[r2SCAN meta-GGA] Mg2Zn2S3Se (Pmm2, #25): average distance d_avg from Mg to the 4 nearest atoms = 2.462 Å
[r2SCAN meta-GGA] CdMgZnO3 (P1, #1): average distance d_avg from Mg to the 4 nearest atoms = 1.975 Å
[DFT (PBE)] CdMg2HgSTe3 (Pmm2): average distance d_avg from Mg to the 4 nearest atoms = 2.733 Å
[r2SCAN meta-GGA] MgZn3Ge2Si2N8 (P1, #1): average distance d_avg from Mg to the 4 nearest atoms = 2.077 Å
[DFT (PBE)] Mg2SnGeN4 (Pc, #7): average distance d_avg from Mg to the 4 nearest atoms = 2.111 Å
[DFT (PBEsol)] CdMg3O4 (Pm): average distance d_avg from Mg to the 4 nearest atoms = 1.991 Å
[DFT (PBE)] HgMgZn2S2Se2 (P1, #1): average distance d_avg from Mg to the 4 nearest atoms = 2.530 Å